First-principles data

When CaGeTe2 (space group P4/mmm) is calculated with DFT (r2SCAN), the hole conductivity effective mass (directional harmonic mean) is 0.084 mₑ, the Voigt–Reuss–Hill shear modulus is 28.65 GPa, the Hill-averaged Young's modulus is 70.81 GPa, the C11 is 86.43 GPa, the C12 is 39.76 GPa and the C13 is 11.70 GPa.